First-principles data

Cl2 on Cl-terminated Si(111), all top-layer Si dangling bonds capped by Cl, undissociated, 0.87 molecules/nm²
functional: r2SCAN+rVV10
adsorbate net charge from Bader analysis: 0.00 e
adsorption-induced vacuum level shift: 0.01 eV

Al(CH3)3 adsorbed on Al/Sc-terminated Al3Sc(111) precovered with 2.5 (MeCp) per nm², 2.03 nm² surface supercell
functional: rev-vdW-DF2
remark: the surface itself rearranges; may include a further rebuilding of the surface
q_ads (Bader): -0.02 e
work function change upon adsorption, ΔΦ: 0.33 eV
highest unscaled harmonic adsorbate frequency ω_max: 3002 1/cm

adsorbed HCO on Ru(0001) with preadsorbed CO at 5.9 per nm², 1.02 nm² surface supercell
functional: rev-vdW-DF2
remark: an adsorbed state may be short-lived
q_ads (Bader): -0.49 e
work function change upon adsorption, ΔΦ: -0.01 eV
highest unscaled harmonic adsorbate frequency ω_max: 2902 1/cm

CO2 adsorbed on the O-precovered (7.3 nm⁻²), Si-terminated (112) surface of tetragonal MoSi2, 1.24 nm² surface supercell
functional: rev-vdW-DF2
remark: the surface itself rearranges; the layer rearranges into a lower form than its reference; the layer has a lower arrangement that the search missed; may include a further rebuilding of the surface
q_ads (Bader): -1.55 e
work function change upon adsorption, ΔΦ: 0.29 eV

CH4 adsorbed on diamond(111), with one H on each top C atom, coverage 1.14 per nm², intact
functional: r2SCAN+rVV10
adsorbate net charge from Bader analysis: -0.01 e
adsorption-induced vacuum level shift: -0.03 eV

CHOH adsorbed on Al/Cu-terminated η2-CuAl(001) (axes b < c < a)
functional: rev-vdW-DF2
q_ads (Bader): -1.50 e
ΔΦ_ads at an area of 1.23 nm² per adsorbate: -0.19 eV
highest unscaled harmonic adsorbate frequency ω_max: 3537 1/cm

PtCp adsorbed on Pt(111)
functional: rev-vdW-DF2
q_ads (Bader): 0.40 e
ΔΦ_ads at an area of 1.29 nm² per adsorbate: -1.32 eV
highest unscaled harmonic adsorbate frequency ω_max: 3166 1/cm

atomic H adsorbed on Al-terminated γ-TiAl(110) precovered with 6.6 H per nm², 1.37 nm² surface supercell
functional: rev-vdW-DF2
remark: the layer has a lower arrangement that the search missed
q_ads (Bader): -0.82 e
work function change upon adsorption, ΔΦ: -0.05 eV
highest unscaled harmonic adsorbate frequency ω_max: 1194 1/cm